DFT results

Compound	Space group	Method	Result
La3PTe2	P-3m1	r2SCAN+rVV10	second-order elastic constant C11 110 GPa; second-order elastic constant C12 33.9 GPa; second-order elastic constant C13 52.6 GPa; second-order elastic constant C33 91.6 GPa; second-order elastic constant C44 54.4 GPa; second-order elastic constant C14 24.2 GPa
NiPt4Al	Cmmm	r²SCAN	second-order elastic constant C44 102 GPa; second-order elastic constant C55 146 GPa; second-order elastic constant C66 94.2 GPa
Pb2B2O5	P1	r²SCAN	second-order elastic constant C24 4.8 GPa; second-order elastic constant C25 0.7 GPa; second-order elastic constant C26 -8.2 GPa; second-order elastic constant C34 5.3 GPa; second-order elastic constant C35 23.0 GPa; second-order elastic constant C36 -4.2 GPa
V6MoRu5	Cmmm	r²SCAN	second-order elastic constant C11 398 GPa; second-order elastic constant C12 189 GPa; second-order elastic constant C13 166 GPa; second-order elastic constant C22 403 GPa; second-order elastic constant C23 162 GPa; second-order elastic constant C33 420 GPa
C18H12CuIN6S2	P-1	r2SCAN+rVV10	second-order elastic constant C24 -8.0 GPa; second-order elastic constant C25 -2.1 GPa; second-order elastic constant C26 1.9 GPa; second-order elastic constant C34 -9.1 GPa; second-order elastic constant C35 -5.9 GPa; second-order elastic constant C36 1.7 GPa
Ge2P2S6	Pc	r2SCAN+rVV10	second-order elastic constant C11 61.5 GPa; second-order elastic constant C12 10.2 GPa; second-order elastic constant C13 7.0 GPa; second-order elastic constant C22 29.1 GPa; second-order elastic constant C23 13.7 GPa; second-order elastic constant C33 26.8 GPa
SrInGa	C2/m	r²SCAN	second-order elastic constant C46 1.3 GPa
Sr3Rh4Sn4	I-43m	r²SCAN	second-order elastic constant C11 127 GPa; second-order elastic constant C12 65.9 GPa; second-order elastic constant C44 33.5 GPa
NiRhIrPd	P4mm	r²SCAN	second-order elastic constant C11 439 GPa; second-order elastic constant C12 135 GPa; second-order elastic constant C13 185 GPa; second-order elastic constant C33 320 GPa; second-order elastic constant C44 148 GPa; second-order elastic constant C66 109 GPa
Ca7Sn3N2	Cmmm	r²SCAN	second-order elastic constant C44 41.5 GPa; second-order elastic constant C55 45.6 GPa; second-order elastic constant C66 46.0 GPa
Ba2ZnBiAs	P21/m	r2SCAN+rVV10	second-order elastic constant C46 -2.6 GPa
BaCaSiO4	P21/m	r²SCAN	second-order elastic constant C46 -5.3 GPa
MgAu2ZnAl	P3m1	r²SCAN	second-order elastic constant C11 152 GPa; second-order elastic constant C12 65.7 GPa; second-order elastic constant C13 64.2 GPa; second-order elastic constant C33 220 GPa; second-order elastic constant C44 29.9 GPa; second-order elastic constant C14 -3.1 GPa
beta-Zr2O(PO4)2	-	r²SCAN	second-order elastic constant C11 275 GPa; second-order elastic constant C12 61.0 GPa; second-order elastic constant C13 74.6 GPa; second-order elastic constant C22 302 GPa; second-order elastic constant C23 160 GPa; second-order elastic constant C33 301 GPa
Zr3AsP2	P63/mmc	r²SCAN	second-order elastic constant C11 215 GPa; second-order elastic constant C12 83.8 GPa; second-order elastic constant C13 105 GPa; second-order elastic constant C33 215 GPa; second-order elastic constant C44 113 GPa
IrPd3B2	C2/m	r²SCAN	second-order elastic constant C44 39.6 GPa; second-order elastic constant C55 40.3 GPa; second-order elastic constant C66 112 GPa; second-order elastic constant C15 -19.6 GPa; second-order elastic constant C25 -6.7 GPa; second-order elastic constant C35 13.8 GPa